First-principles data

We ran r²SCAN+rVV10 on GaSeBr (Pnnm) and found that its formation energy per atom is -0.82 eV per atom.
We ran PBE on ScOBr (Pmmn) and found that its formation energy per atom is -2.79 eV per atom.
When Ni3IrH (Pm-3m) is calculated with r2SCAN, the formation energy per atom is 0.10 eV per atom.
We ran r²SCAN+U on Ni9O8F2 (C2/m) and found that its formation energy per atom is -1.37 eV per atom.
When ErAgF4 (P4/mmm) is calculated with r2SCAN, the formation energy per atom is -3.37 eV per atom.
We ran r²SCAN+rVV10 on Cs2RbCuO2 (P42/mnm) and found that its formation energy per atom is -1.17 eV per atom.
We ran PBE on Sr2Cu3O4Cl2 (I4/mmm) and found that its formation energy per atom is -1.52 eV per atom.
We ran r²SCAN+U on RbVO2 (P212121) and found that its formation energy per atom is -2.14 eV per atom.
We ran r2SCAN on BaRuOsO6 (P2/m) and found that its formation energy per atom is -1.62 eV per atom.
We ran r2SCAN on Li2Ag2SnTe4 (Ccce) and found that its formation energy per atom is -0.47 eV per atom.
When BAs (P63mc) is calculated with r2SCAN, the formation energy per atom is -0.10 eV per atom.
We ran r²SCAN+U on NiCrVO7 (P1) and found that its formation energy per atom is -1.62 eV per atom.